Computed values

According to r2SCAN meta-GGA, In6As5Sb (P-1, No. 2) has a unit-cell parameter a of 4.048 Å, a unit cell dimension b of 7.064 Å and a c-axis lattice parameter of 10.76 Å.